DFT results

I-terminated Ge(100)-(2×1) (one I per dimer atom), etch step (*Ge)2(*GeI)GeI + HI(g) → (*Ge)(*GeI)GeI2 + *GeH (HI breaking the Ge-Ge back bond), 1.28 nm² cell / r²SCAN+rVV10 / Ge-I distance at the transition state (a bond that the reaction forms): 2.77 Å / Ge-H distance at the transition state (a bond that the reaction forms): 1.83 Å / iodine–hydrogen separation in the transition state for the bond that breaks: 1.82 Å / TS bond distance of the Ge–Ge bond cleaved in the reaction: 2.77 Å / lower bound for the imaginary wavenumber at the transition state: 484 cm-1